Computed values

| Compound | Symmetry | Functional | ε_static as supplied to AMSET | Effective polar optical phonon energy ħω_po [meV] |
|---|---|---|---|---|
| Zn2InPN4 | Pmn21 | phonons at Γ and the response to a field (r²SCAN) | 10.8 | 75 |
| AgHgSI | P212121 | phonons at Γ and the response to a field (r²SCAN) | 11.1 | 9 |
| β-NaFeO2-type InLiS2 | - | phonons at Γ and the response to a field (r²SCAN+rVV10) | 7.5 | 41 |
| SnZrO3 | R-3 | phonons at Γ and the response to a field (r²SCAN+U+rVV10) | 15.7 | 70 |
| Na2AgP | Cmcm | phonons at Γ and the response to a field (r²SCAN) | 17.0 | 25 |
| KTlBr4 | Pnna | phonons at Γ and the response to a field (r²SCAN+rVV10) | 7.0 | 12 |
| In4S3 | Pnnm | phonons at Γ and the response to a field (r²SCAN+rVV10) | 24.9 | 21 |
| BaGa2SiSe6 | P1 | phonons at Γ and the response to a field (r²SCAN) | 13.4 | 15 |